Q: What does r2SCAN+rVV10 give for Sr₂MgH₆ in P3̄, No. 147?
A: The E_form is -0.57 eV atom⁻¹.

Q: What does r²SCAN give for NaZn₂InTe₄ in I4̄, No. 82 (temperature: 300)?
A: The lattice thermal conductivity along the most conductive direction at 300 K (BTE, r2SCAN) is 2.50 W m⁻¹ K⁻¹, the isotope-pure κph at T = 300 K, averaged over directions (BTE, r2SCAN) is 2.38 W m⁻¹ K⁻¹, the r2SCAN BTE 4ph share of heat-carrying phonon scattering at T = 300 K is 19.1 %, the Λ50 at 300 K (phonon BTE, r2SCAN) is 53.7 nm, the κph,a (300 K, r2SCAN BTE) is 2.50 W m⁻¹ K⁻¹ and the component of the lattice thermal conductivity tensor along b at 300 K (DFT-r2SCAN, BTE) is 2.50 W m⁻¹ K⁻¹.

Task: estimate the G0W0 from HSE06 with spin-orbit coupling result for GeSi3O8 in P3221 (start: HSE06).
Answer: calculated electronic band gap 9.30 eV

Task: estimate the r²SCAN result for W3Ni2N in P4132.
Answer: magnetic moment per atom 0.00 Bohr magnetons per atom